HSE06 hybrid DFT predicts that NaSrRhF₆ [No. 149] has an average volume per atom of 15.3 Å3/atom.

HISS gives BeHgGeS₄ [No. 82] (at the lattice parameters of BeHgGeSe₄) a computed direct band gap of 2.785 eV.

PET-OMAD-S (machine-learned potential) predicts that Ga₅BN₆ [No. 156] has a B0 of 197 GPa.

r²SCAN+rVV10 gives ZnIn2SnP4 [I-42m] an electron band mass of 0.09 m₀.

HSE06 hybrid DFT predicts that RuSi₂ [No. 140] has a lowest zone-center optical phonon frequency (negative if imaginary) of 67.66 cm⁻¹.

HISS gives thallium bismuth selenide [No. 160] a lowest zone-center optical phonon frequency (negative if imaginary) of 37.23 cm⁻¹.

BEEF-vdW predicts that Pb₄Se₃S [No. 8] (at the lattice parameters of Sn₄Se₃S) has a computed bandgap energy of 1.22 eV.

HSE06+D3(BJ) gives HfSnPtSe₆ [No. 146] an electron band mass of 1.22 m₀.

r2SCAN meta-GGA gives ScRhPt2 [P4/mmm] (+2% uniaxial strain along [100], other dimensions held) (remark: without LO-TO splitting) a maximum zone-center phonon frequency (no LO-TO splitting) of 230 cm⁻¹.

r2SCAN meta-GGA gives TaNi₆Cd [No. 123] an average volume per atom of 12.2 Å3/atom.

r²SCAN+rVV10 predicts that NbNiSn [No. 216] (under 4.5 GPa pressure) has an electronic DOS in a window of about ±0.2 eV centered on the Fermi energy of 1.087 states/eV per atom and a Fermi velocity averaged over the Fermi surface of 2.510 10⁵ m/s.

GAM gives CsAlTe2 [C2/c] an electron band mass of 0.72 m₀.